Calculated properties

methylated amorphous SiO₂ with 2.8 Si-CH₃/nm² and 1.4 OH/nm² (model of SiOCH), reaction OH* + PhPO3H2 → C6H6O3P* + H2O (PhPO3H2 = phenylphosphonic acid), in-plane cell area 1.45 nm²
functional: ωB97M-V//r²SCAN+rVV10
remark: r2SCAN+rVV10 missed its lab check on barriers; one patch of a glass that a learned potential made; the slab may have a lower form
surface reaction barrier starting from the adsorbed state: 2.04 eV
energy of the transition state with respect to the separated reactants: 0.58 eV

Si(111) capped by a monolayer of H, one on each topmost Si, etch step (*Si)GeH2Cl → *SiCl + GeH2(g) (GeH2 leaving), 1.15 nm² slab cell
functional: RPBE//r²SCAN+rVV10
remark: r2SCAN+rVV10 missed its lab check on barriers; the products lie above the transition state; the saddle covers only part of the step
activation energy barrier: 1.67 eV
overall energy barrier, desorption included (largest energy rise from any state to any later state): 1.67 eV

Si₀.₅Ge₀.₅(100)-(2×1):F (one F per dimer atom), etch step (*Ge)(*GeF)(*Si)SiF + HF(g) → (*Ge)(*GeF)SiF2 + *SiH (HF breaking the Si-Si back bond), reactant geometry at Si: r(Si–F) = 1.59, r(Si–Si) = 2.35, r(Si–Ge) = 2.39 and 2.47 Å, scissile bond 2.35 Å, A_cell = 1.22 nm²
functional: rev-vdW-DF2//r²SCAN+rVV10
remark: r2SCAN+rVV10 missed its lab check on barriers; one random arrangement of the alloy
E_act (adsorbed reactants → TS): 1.60 eV
energy of the transition state with respect to the infinitely separated reactants: 1.08 eV
reverse barrier: 1.86 eV

bare Ru(0001), reaction Hthd → C11H19O2* + H* (by C-H scission; Hthd = 2,2,6,6-tetramethyl-3,5-heptanedione (enol)), 1.57 nm² cell
functional: optB88-vdW//r²SCAN+rVV10
remark: r2SCAN+rVV10 missed its lab check on barriers
surface reaction barrier starting from the adsorbed state: 0.55 eV
energy of the transition state with respect to the separated reactants: -1.30 eV

amorphous HfO2 with 6.7 OH per nm², reaction O-H* + Ti(OiPr)4 → O-Ti(OiPr)3* + iPrOH (first ligand exchange), 1.19 nm² cell
functional: RPBE//r²SCAN+rVV10
remark: r2SCAN+rVV10 missed its lab check on barriers; crowded by its periodic images; one patch of a glass that a learned potential made
barrier height referenced to the adsorbed state: 0.24 eV
E_TS − E(separated reactants): 0.98 eV
reverse barrier from the adsorbed products: 0.27 eV

β-Si₃N₄(0001) with surface group densities of 6.0 nm⁻² (OH) and 6.0 nm⁻² (NH), reaction C4H12NSi* + H2O → C4H13NOSi + H* at a full inhibitor layer of bis(dimethylamino)dimethylsilane (bound by SiMe2(NMe2)2 + H* → SiC4H12N* + C2H7N; 2.0 per nm²), in-plane cell area 1.50 nm²
functional: optB88-vdW//r²SCAN+rVV10
remark: r2SCAN+rVV10 missed its lab check on layers' densities and losses; the slab has a lower form
surface reaction barrier starting from the adsorbed state: 1.50 eV
energy of the transition state with respect to the separated reactants: 1.10 eV
reaction energy with the products still adsorbed, referenced to the separated reactants: -0.35 eV
reaction energy between isolated reactants and isolated products: 0.86 eV
gaseous product desorption energy: 1.21 eV